Simulation summary

α-AlF3(01-12) carrying one AlF3 adspecies, reaction Al(dmae)* + F* + Hdmae(g) → Al(dmae)2* + HF(g) (dmae = 2-dimethylaminoethoxide) at the added Al atom (originally bonded to 5 F), 1.92 nm² cell by r2SCAN+rVV10 (remark: not checked against measurements) => reaction energy of the ligand's uptake -0.56 eV
bare β-Ga2O3(010), reaction Ga* + Htfac(g) → Ga(tfac)* + H* (on O) (tfac = trifluoroacetylacetonate) at a top Ga atom (originally bonded to 3 O), 1.37 nm² cell by RPBE//r2SCAN+rVV10 (remark: not checked against measurements; a state may be metastable; the surface is metastable, as it has a lower form) => reaction energy of the ligand's uptake -1.94 eV